{"formula": "MoCaLiF6", "sg": "No. 102", "xc": "r2SCAN+U", "electron density-of-states effective mass [m_e]": 1.5, "effective DOS Nc (T = 300 K) [cm⁻³]": 4.7e+19, "energy separation to the next conduction band of the same spin [eV]": 0.01, "energy separation to the opposite-spin conduction band minimum [eV]": 0.14, "hole mass [m_e]": 34, "DOS effective mass m*_DOS (holes) [m_e]": 19}
{"formula": "In2NiGeO6", "sg": "No. 146", "xc": "r2SCAN+U", "electron band mass [m_e]": 0.25}
{"formula": "Mg4Cu", "sg": "I4/m", "xc": "r²SCAN", "calculated bandgap energy [eV]": 0.0}
{"formula": "Zn2Pd2Mg", "sg": "No. 127", "xc": "r²SCAN", "number of electrons in occupied 4d states per Pd atom": 9.6, "EF-referenced center of mass of the occupied Pd 4d partial DOS [eV]": -3.37, "number of electrons in occupied 3d states per Zn atom": 10, "EF-referenced center of mass of the occupied Zn 3d partial DOS [eV]": -7.38}
{"formula": "Cr5InSe8", "sg": "No. 8", "xc": "HSE06", "calculated bandgap energy [eV]": 0.9}
{"formula": "FeW3P6O24", "sg": "No. 1", "xc": "r2SCAN+U", "hole effective density of states (Nv) at 300 K [cm⁻³]": 3.6e+20, "valence-band separation Ev1 − Ev2 within the VBM spin channel [eV]": 0.11, "energy distance to the opposite-spin VBM [eV]": 1.71}
{"formula": "ascharite (Mg2B2O6H2)", "xc": "r2SCAN + SOC", "valence-band spin splitting Δv [meV]": 0.00, "linear spin-splitting coefficient for holes [eV Å]": 0.00, "conduction band spin-splitting energy [meV]": 0.00, "conduction-band spin-splitting constant α [eV Å]": 0.00}
{"formula": "jarandolite CaB3O7H3", "xc": "r²SCAN", "single-crystal elastic constant C46 [GPa]": -3.7}
{"formula": "Al7ZnBa2", "sg": "No. 115", "xc": "r²SCAN", "spectral reflectance R(λ) at 450 nm [%]": 63, "spectral reflectance R(λ) at 550 nm [%]": 60, "spectral reflectance R(λ) at 633 nm [%]": 59, "spectral reflectance R(λ) at 650 nm [%]": 59}
{"formula": "Y4InC2Bi", "sg": "No. 187", "xc": "r²SCAN", "electronic density of states at the Fermi level N(EF) [per eV per atom]": 0.25}
{"formula": "Er2DyLi3S6", "sg": "No. 12", "xc": "r²SCAN", "remark": "4f levels left out", "hull distance [meV per atom]": 0.0, "ρ [g/cc]": 4.90}
{"formula": "Au2IrSr6", "sg": "No. 58", "xc": "r²SCAN", "number of electrons in occupied 5d states per Ir atom": 9.0, "EF-referenced center of mass of the occupied Ir 5d partial DOS [eV]": -1.64, "number of electrons in occupied 5d states per Au atom": 9.9, "EF-referenced center of mass of the occupied Au 5d partial DOS [eV]": -4.74}
{"formula": "Al6Ni4La", "sg": "No. 187", "xc": "r²SCAN", "number of electrons in occupied 5d states per La atom": 2.4, "EF-referenced center of mass of the occupied La 5d partial DOS [eV]": -2.45, "number of electrons in occupied 4f states per La atom": 0.2, "EF-referenced center of mass of the occupied La 4f partial DOS [eV]": -1.63, "number of electrons in occupied 3d states per Ni atom": 8.9, "EF-referenced center of mass of the occupied Ni 3d partial DOS [eV]": -2.08}
{"formula": "MoSnCsF6", "sg": "No. 74", "xc": "HSE06", "calculated bandgap energy [eV]": 3.4}
{"formula": "C7H17NO7S", "sg": "P-1", "xc": "r2SCAN+rVV10", "Vzz(N) [×10²¹ V/m²]": 2.41, "electric field gradient asymmetry η at the nitrogen nucleus": 0.83, "size of the N NMR quadrupolar coupling CQ [MHz]": 1.19, "highest-frequency N NQR line [MHz]": 1.14, "Vzz(S) [×10²¹ V/m²]": 2.28, "electric field gradient asymmetry η at the sulfur nucleus": 1}
{"formula": "Co4LaB", "sg": "No. 191", "xc": "r²SCAN", "electronic density of states at the Fermi level N(EF) [per eV per atom]": 0.56}
{"formula": "InMnF5", "sg": "No. 71", "xc": "r2SCAN+U", "Mn–F nearest-neighbor distance [angstrom]": 1.97, "In–F nearest-neighbor distance [angstrom]": 2.02}
{"formula": "Ag2SrO4", "sg": "No. 88", "xc": "r²SCAN", "average Bader volume of Ag [Å3]": 14.1, "average Bader volume of Sr [Å3]": 16.2, "average Bader volume of O [Å3]": 12.9}
{"formula": "WLiFrO4", "sg": "No. 82", "xc": "r2SCAN+U", "effective mass of electrons in the (001) plane [m_e]": 0.51, "effective mass of electrons along the crystallographic c axis [m_e]": 0.53}
{"formula": "Ga2MnS4", "sg": "No. 6", "xc": "r²SCAN", "Ga–S nearest-neighbor distance [angstrom]": 2.19, "Mn–S nearest-neighbor distance [angstrom]": 2.39}
{"formula": "Zn4Pt3RhLa2", "sg": "No. 115", "xc": "r²SCAN", "spectral reflectance R(λ) at 450 nm [%]": 51, "spectral reflectance R(λ) at 550 nm [%]": 52, "spectral reflectance R(λ) at 633 nm [%]": 55, "spectral reflectance R(λ) at 650 nm [%]": 57}
{"formula": "PaCr2Na3S6", "sg": "No. 12", "xc": "HSE06", "calculated bandgap energy [eV]": 0.8}
{"formula": "GaZn7", "sg": "No. 225", "xc": "r²SCAN", "color coordinate L*": 96, "a*": -2, "CIELAB b*": 11, "C*ab": 11}
{"formula": "SrMg3Zn3", "sg": "P63/m", "xc": "r²SCAN", "Vzz(Sr) [×10²¹ V/m²]": -1.59, "electric field gradient asymmetry η at the strontium nucleus": 0.00, "size of the Sr NMR quadrupolar coupling CQ [MHz]": 11.7, "highest-frequency Sr NQR line [MHz]": 1.95, "Vzz(Mg) [×10²¹ V/m²]": 0.41, "electric field gradient asymmetry η at the magnesium nucleus": 0.14}